Calculated properties

formula  case  functional  remark  quadrupole interaction constant C_Q of the ⁷¹Ga nucleus [MHz]  EFG tensor asymmetry
a-InGaZnO4  Ga atom (neighbours O at 1.88, 1.89, 1.95, 1.99 and 2.09 Å; nearest metal Zn at 3.08 Å; 2.48 Å from the defect) at interstitial H (charge +1; as a hydroxyl; nearest metals Ga at 2.4 Å, Ga at 2.5 Å, Zn at 2.7 Å, Ga at 3.0 Å and Ga at 3.1 Å)  LAK on r2SCAN geometries  such values missed their lab check; a learned potential made the glass  -17.9  0.57